Calculations on the etch step *In + *OH + HF(g) + H2O(g) → *In-F + H2O(g) + H2O(g) (HF turning OH into H2O, with H2O as the proton's relay) on bixbyite In₂O₃(111) hydroxylated with 3.4 bridging OH nm⁻² (in-plane cell area of 1.78 nm²) with rev-vdW-DF2//r²SCAN+rVV10 (remark: not checked against measurements; includes a rearrangement after desorption) yield an E_des (both gaseous products together) of 1.65 eV.
With rev-vdW-DF2//r²SCAN+rVV10, we obtain for the etch step (*O)Si(OH)3 + H2O(g) + H2O(g) → *OH + H2O(g) + Si(OH)4(g) (H2O breaking the last Si-O back bond, with a second H2O as the proton's relay; once the site has reacted with 2 H2O) on (101̄0) face of α-quartz SiO₂ carrying 7.6 vicinal silanol groups per nm² (in-plane cell area of 1.31 nm²) (remark: not checked against measurements; a better way to the gas may need less; other bonds change too) an E_des (both gaseous products together) of 1.75 eV.